DFT results

1. ordered Al0.4In0.2Ga0.4As in No. 8, -1.2% biaxial strain in the (010) plane: PET-OMAD-S+D3(BJ) (machine-learned potential) (remark: without LO-TO splitting) ω_max(Γ) 371 cm^-1
2. Pt2HfSi2 in No. 139: LDA (remark: without LO-TO splitting) ω_max(Γ) 592 cm^-1
3. In5AlAs2Sb4 in P3m1, on the lattice of Ga5AlAs2Sb4: PBEsol (remark: without LO-TO splitting) ω_max(Γ) 368 cm^-1
4. CsKLi4AsP in Pmm2: PBEsol (remark: without LO-TO splitting) ω_max(Γ) 457 cm^-1
5. Au9Pt2Ni in No. 12, +3% biaxial strain in the (001) plane, other dimensions held: PBEsol (remark: without LO-TO splitting) ω_max(Γ) 168 cm^-1
6. CaMg3O4 in No. 47: r2SCAN (remark: without LO-TO splitting) ω_max(Γ) 610 cm^-1
7. ZnSc2GeN4 in No. 82, +2.4% biaxial strain in the (110) plane: r2SCAN (remark: without LO-TO splitting) ω_max(Γ) 678 cm^-1
8. AuBr3 in P-1, at 3 GPa: rVV10 (remark: without LO-TO splitting) ω_max(Γ) 230 cm^-1